Calculated properties

With r²SCAN, we obtain for C1 Si1 Zr3 in Cmcm, orthorhombic a density of 6.04 g/cc, a formation energy ΔE_cp relative to the most competing phases of 29 meV/atom, a cohesive energy per atom of 6.75 eV/atom and a DOS(E_F) of 0.52 per eV per atom.
Calculations on Cd1 Po1 in F-43m, cubic with r²SCAN+rVV10 yield a density of 7.08 g/cc, a formation energy ΔE_cp relative to the most competing phases of -179 meV/atom, a cohesive energy per atom of 2.19 eV/atom and a DOS(E_F) of 0.002 per eV per atom. In the lab, Cd1 Po1 (F-43m) shows a density of 7.2 g/cm³ (sphalerite).
Calculations on Y3Sc2Ga3O12 in Ia-3d with r²SCAN yield a density of 5.18 g/cc, a formation energy ΔE_cp relative to the most competing phases of -23 meV/atom and a cohesive energy per atom of 6.41 eV/atom. When Y3Sc2Ga3O12 (Ia-3d) is measured, the density is 5.2 g/cm³ (garnet).
With r²SCAN+rVV10, we obtain for O2 Sr1 in I4/mmm, tetragonal a density of 4.83 g/cc, a formation energy ΔE_cp relative to the most competing phases of -102 meV/atom and a cohesive energy per atom of 4.71 eV/atom. In experiments on O2 Sr1 (I4/mmm), the density is 4.71 g/cm³ (tetragonal, X-ray density).